First-principles data

We ran r2SCAN on HSE06 geometries on B on N's site next to a vacancy of N in h-BN (P63/mmc) (at the measured lattice, charge 0, spin 1/2, about Cs symmetry, nucleus: B with 3 B at 1.58 to 1.63 Å, part of the defect and with the most spin) and found that its boron-11 quadrupole coupling constant (QCC) is 4.51 MHz and its N↑ − N↓ in the atom's Voronoi cell is 0.386 electrons.